Computed values

Formula, Symmetry, Case, Method, Remark, Result
Pt3Mg3Ga2, Pmm2, -, GGA-PBE, -, DOS within ~0.2 eV of E_F 0.413 states/eV per atom
Ni2PtPd, "Pmmm, #47", -, GGA-PBEsol, -, DOS within ~0.2 eV of E_F 1.497 states/eV per atom; average band velocity magnitude at E_F 2.575 10⁵ m/s; spin polarization ratio near the Fermi energy -60.45 %; largest atomic spin magnetic moment 0.774 Bohr magnetons
Pt2AgCu5, "Cmmm, #65", +1.5% (010) biaxial strain, revTPSS, doubtful, DOS within ~0.2 eV of E_F 0.365 states/eV per atom
CaCu5-type lanthanum pentanickel, -, -, WC, -, DOS within ~0.2 eV of E_F 1.058 states/eV per atom; spin polarization ratio near the Fermi energy -18.20 %; largest atomic spin magnetic moment 0.283 Bohr magnetons
SrAu2, "P6/mmm, #191", -0.5% (0001) biaxial strain, GGA-PBE, -, DOS within ~0.2 eV of E_F 0.327 states/eV per atom; average band velocity magnitude at E_F 8.054 10⁵ m/s; E(ε) − E(0) 0.643 meV per atom; average in-plane stress (tensile positive) -0.722 GPa
Re2CoB2, "P4/mbm, #127", -, LDA, -, DOS within ~0.2 eV of E_F 0.639 states/eV per atom
AgPd, "P3m1, #156", -2.4% (11-20) biaxial strain, GGA-PBE, doubtful, DOS within ~0.2 eV of E_F 0.731 states/eV per atom
Sr2CuO3 (distrontium cuprate), "Immm, #71", +1.5% strain applied along the [010] axis, GGA-PBEsol, -, DOS within ~0.2 eV of E_F 0.117 states/eV per atom; E(ε) − E(0) 1.814 meV per atom; σ_uniaxial (tensile > 0) 2.667 GPa